DFT results

Task: estimate the r²SCAN result for the (331) surface of MnCu2Ag (Fm-3m).
Answer: work function 4.32 eV

Task: estimate the r²SCAN result for YFe4Si2 (Pnnm, no. 58).
Answer: volume 14.2 Å³/atom

Q: What does HSE give for chalcopyrite MgGeAs2?
A: The calculated band gap is 1.51 eV.

Task: estimate the r²SCAN result for the (10-2) face of Dy4Mg3Co2 (P2/m, no. 10).
Answer: surface energy 0.96 J/m2

Q: What does GGA-PBEsol give for GaSnO3 (P-31m, no. 162)?
A: The net magnetic moment is 0.00 μB/atom.

Q: What does r2SCAN+U give for CoAl3O6 (R3, no. 146)?
A: The shear modulus is 165 GPa and the Young's modulus is 408 GPa.

Q: What does r²SCAN give for Ba3SnRuO7 (I4mm) (remark: the magnetic order is undecided)?
A: The largest atomic moment is 1.16 μB, the magnetisation is 0.14 T, the size of the spin polarisation at Fermi level is 90 % and the lead of parallel spins over the best other order is 0.0 meV per magnetic atom.

Q: What does r²SCAN give for MnFeSi2 (P21, no. 4)?
A: The formation energy is -0.29 eV/atom.

Task: estimate the PBEsol+Gutzwiller result for LiTiO2 (I41/amd, no. 141) (bands: pbesol).
Answer: mass enhancement by the Gutzwiller approximation 1.11, electronic heat capacity coefficient γ by the Gutzwiller approximation, per formula unit 3.1 mJ/(mol K²) and root-mean-square local moment along one axis by the Gutzwiller approximation, on the most magnetic site 1.328 μB

Q: What does the RPA on formation and cohesion (on r2SCAN's orbitals) give for Ba2CaSeO6 (Fm-3m)?
A: The cohesive energy by the RPA is 4.66 eV per atom and the formation energy by the RPA is -2.44 eV per atom.

Task: estimate the G0W0 with spin-orbit coupling result for Cd3Te2S (P3m1, no. 156).
Answer: calculated band gap 0.96 eV

Task: estimate the HSE result for Rb2Th(AsO4)2 (P21/c, no. 14).
Answer: calculated band gap 6.23 eV

Task: estimate the the RPA on formation and cohesion (on r2SCAN's orbitals) result for BaS3 (P-421m, no. 113).
Answer: cohesive energy by the RPA 3.81 eV per atom and formation energy by the RPA -1.307 eV per atom

Task: estimate the r²SCAN result for Na2Ca2Ta3O10 (I4/mmm, no. 139).
Answer: density 6.21 g/cm³, energy above competing phases 73 meV/atom, cohesive energy 6.42 eV/atom and states at Fermi level 0.09 per eV per atom

Task: estimate the r2SCAN+rVV10 result for ordered AlSb0.25As0.75 (P-43m, no. 215).
Answer: calculated band gap 1.06 eV

Task: estimate the r²SCAN result for ZrCrAs (P-62m, no. 189).
Answer: volume 16.8 Å³/atom